Compound & Space group & Theory & Density [g cm⁻³] & Energy relative to competing phases [meV/atom] & Energy of cohesion [eV/atom] & Electronic density of states at the Fermi level N(E$_{F}$) [per eV per atom] \\
\hline
TiVGaC & Pnma, #62 & DFT (r2SCAN) & 5.95 & -8 & 5.68 & 0.35 \\